DFT results

Task: estimate the rev-vdW-DF2//r²SCAN+rVV10 result for the etch step *ZrF4 + *O + HF(g) + HF(g) → *ZrF4-F + *O-H + HF(g) (HF splitting its H-F bond over ZrF4 and O, with a second HF as the proton's relay) on ZrO2(-111) (monoclinic), fluorinated, 18.0 F per nm² (at a site with one Zr that starts bonded to O at 1.97, O at 1.99, O at 2.24, F at 2.02, F at 2.07, F at 2.16 and F at 2.36 Å, 1.33 nm² cell) (remark: not checked against measurements; a better way to the gas may need less; the surface is metastable, as it has a lower form).
Answer: energy required to desorb the volatile reaction product 0.46 eV

Task: estimate the r²SCAN+rVV10 result for the reaction O-H* + O-Ti(OiPr)3* → (O)2Ti(OiPr)2* + iPrOH (later ligand exchange; following O-H* + Ti(OiPr)4 → O-Ti(OiPr)3* + iPrOH; the grafted Ti is bonded to two O and one OH of the surface) on amorphous Ta2O5 with an areal OH density of 4.7 groups/nm² (1.27 nm² cell) (remark: not checked against measurements; one patch of a glass that a learned potential made).
Answer: energy needed to release the adsorbed product into the gas phase 1.86 eV

Task: estimate the rev-vdW-DF2//r²SCAN+rVV10 result for the etch step (*N)2(*NH)Si(OH) + HF(g) + H2O(g) → (*N)(*NH)SiF(OH) + *NH + H2O(g) (HF breaking the Si-N back bond (to *N), with H2O as the proton's relay) on β-Si3N4(0001) with 6.0 OH and 6.0 NH per nm² (1.50 nm² cell) (remark: not checked against measurements; a better way to the gas may need less; the surface is metastable, as it has a lower form).
Answer: energy required to desorb the volatile reaction product 0.49 eV

Q: What does HSE06-D3(BJ)//r²SCAN+rVV10 with a ωB97M-V cluster correction give for the etch step (*Si)3Si• + PF5(g) → (*Si)3SiF + PF4(g) (the dangling bond taking F from PF5) on Si(111) capped by a monolayer of F, one on each topmost Si (1.15 nm² cell) (remark: not checked against measurements)?
A: The energy of the desorbed gaseous product relative to its adsorbed state is 0.18 eV.

Q: What does RPBE//r²SCAN+rVV10 give for the etch step (*O)SiF3 + HF(g) → *OH + SiF4(g) (HF breaking the last Si-O back bond; once the site has reacted with 2 HF) on α-cristobalite SiO2(101) with a surface NH2 density of 4.9 nm⁻² (1.63 nm² cell) (remark: not checked against measurements; a better way to the gas may need less; the surface is metastable, as it has a lower form)?
A: The energy required to desorb the volatile reaction product is -0.18 eV.

Q: What does rev-vdW-DF2//r²SCAN+rVV10 give for the etch step *GaCl + *N + HF(g) + HF(g) → *GaCl-F + *N-H + HF(g), where F is shared with Ga and Ga (HF splitting its H-F bond over GaCl and N, with a second HF as the proton's relay) on 3/4-ML Cl-covered GaN(0001) (ML = one Cl per top Ga) (at a site where one N atom starts bonded to Ga at 1.93, Ga at 1.94, Ga at 1.95, Ga at 1.98 Å, 1.05 nm² cell) (remark: not checked against measurements; a better way to the gas may need less; other bonds change too; the polar slab has an unscreened field; the product isn't quite the equation's)?
A: The energy of the desorbed gaseous product relative to its adsorbed state is 0.08 eV.

Task: estimate the r²SCAN+rVV10 result for the etch step *AlF2 + *O + HF(g) + H2O(g) → *AlF2-F + *O-H + H2O(g) (HF splitting its H-F bond over AlF2 and O, with H2O as the proton's relay) on α-Al2O3(0001) fluorinated to 5.1 terminal F and 5.1 bridging F per nm² (1.37 nm² cell) (remark: not checked against measurements; a better way to the gas may need less; other bonds change too; the product isn't quite the equation's).
Answer: energy required to desorb the volatile reaction product 1.22 eV

Q: What does HSE06-D3(BJ)//r²SCAN+rVV10 give for the reaction O-Ga(NMe2)2* + H2O → O-Ga(NMe2)(OH)* + HNMe2 (co-reactant's ligand exchange; following O-H* + Ga(NMe2)3 → O-Ga(NMe2)2* + HNMe2; the grafted Ga is bonded to one O and one OH of the surface) on hydroxylated rutile SnO2(110), with 4.7 terminal OH and 4.7 bridging OH per nm² (1.29 nm² cell) (remark: not checked against measurements; sensitive to the slab's thickness; the reference surface relaxed to a lower form; the starting surface has a lower form; the surface rearranged as it relaxed)?
A: The energy needed to release the adsorbed product into the gas phase is 1.95 eV.

Task: estimate the rev-vdW-DF2//r²SCAN+rVV10 result for the etch step *Zn + *OH + HI(g) → *Zn-I + H2O(g) (HI turning OH into H2O) on wurtzite-phase ZnO(0001) with a bridging OH density of 5.6 nm⁻² (1.08 nm² cell) (remark: not checked against measurements; a better way to the gas may need less; the polar slab has an unscreened field).
Answer: energy required to desorb the volatile reaction product 1.02 eV

Q: What does r²SCAN+rVV10 give for the reaction O-Zr(C5H5)(NMe2)2* + H2O → O-Zr(C5H5)(NMe2)(OH)* + HNMe2 (co-reactant's ligand exchange; following O-H* + ZrCp(NMe2)3 → O-Zr(C5H5)(NMe2)2* + HNMe2; the grafted Zr is bonded to two O of the surface) on hydroxylated HfO2 (monoclinic) (-111), 2.3 terminal + 2.3 bridging OH/nm^2 (1.31 nm² cell) (remark: not checked against measurements; includes a rearrangement after desorption)?
A: The energy needed to release the adsorbed product into the gas phase is -0.98 eV.

Task: estimate the rev-vdW-DF2//r²SCAN+rVV10 result for the reaction O-H* + SiH3(NiPr2) → O-SiH3* + HNiPr2 (first ligand exchange) on 4H-SiC(0001) slab whose top Si atoms each carry one OH (0.98 nm² cell) (remark: not checked against measurements; includes a rearrangement after desorption; on the hexagonally stacked one of this polytype's two terraces; the by-product is still bonded).
Answer: energy needed to release the adsorbed product into the gas phase -0.34 eV

Q: What does ωB97M-V//r²SCAN+rVV10 give for the etch step *OH + *OH → *O + H2O(g) (H2O forming from OH and a neighbouring OH; once the site has reacted with 2 HBr) on unpassivated NiO(100) surface (1.38 nm² cell) (remark: not checked against measurements; includes a rearrangement after desorption; no Hubbard U; other bonds change too)?
A: The energy of the desorbed gaseous product relative to its adsorbed state is -0.20 eV.